Computed values

RPBE//r²SCAN+rVV10 gives the etch step Cl2(g) → Cl (on 1 O) + Cl (on 1 Sn) (Cl2 breaking its Cl-Cl bond) on bare (110)-oriented rutile SnO$_{2}$ surface (1.29 nm² cell) (remark: not checked against measurements; sensitive to the slab's thickness) an adsorption energy before reaction (negative if bound) of -0.04 eV and a reaction energy (from the separated reactants to the product) of -0.32 eV.
harmonic transition-state theory on rev-vdW-DF2 gives cyclo[CCHCHCHCH](ads) + O(ads) → cyclo[CCCHCHCH](ads) + OH(ads) on Mo(110) (remark: this method missed its lab check on barriers) a log10 of the forward rate constant in s⁻¹ (200 °C, per site at unit coverages) of 1.5, a log10 of the forward rate constant in s⁻¹ (300 °C, per site at unit coverages) of 3.5, a log10 of the forward rate constant in s⁻¹ (400 °C, per site at unit coverages) of 4.9 and a log10 of the backward rate constant in s⁻¹ (300 °C, per site at unit coverages) of 8.5.